Computed values

| Compound | Symmetry | Case | Method | Remark | Result |
|---|---|---|---|---|---|
| LaCuOSe | P4/nmm | Se vacancy | r2SCAN with HSE06 band edges | further charges may be stable | transition level above valence band (+2/0) 0.45 eV; transition level below conduction band (+2/0) 2.26 eV; transition level above valence band (0/-2) 2.18 eV; transition level below conduction band (0/-2) 0.53 eV |
| BaSn3 | P63/mmc | (10-10) surface, ending in Ba over Sn | r2SCAN meta-GGA | - | surface energy 0.41 J/m² |
| rhombohedral Zn4SeS3 | R3m | point defect S_Zn, site 3a at 0 0 0.5, in the growth that favours it most | r2SCAN with HSE06 band edges | further charges may be stable | formation energy with Fermi level in mid gap 2.85 eV |
| monoclinic NaMnCl5 | C2/c | - | r2SCAN+U+rVV10 | - | net magnetic moment 0.43 μB per atom |
| rhombohedral CdInPSe | R3m | point defect Va_P | DD-RSH-CAM | further charges may be stable | transition level above valence band (+3/+1) 0.63 eV; transition level below conduction band (+3/+1) 0.93 eV; transition level above valence band (+1/-1) 1.21 eV; transition level below conduction band (+1/-1) 0.35 eV |
| rhombohedral barium nickel vanadate | R-3 | (0001) facet, outermost layer a half-occupied layer of Ba, subsurface O | r2SCAN+U | - | surface energy 0.58 J/m² |
| monoclinic RbGaCr2O8 | C2/m | point defect Ga_i, in equilibrium with the phases into which the crystal would decompose | r2SCAN with HSE06 band edges | - | formation energy with Fermi level in mid gap 3.05 eV |
| cubic potassium bromoplatinate | Fm-3m | (111) facet, outermost layer KBr3, subsurface Pt, from the bulk band edges | r2SCAN+rVV10 | - | ionization potential 6.44 eV |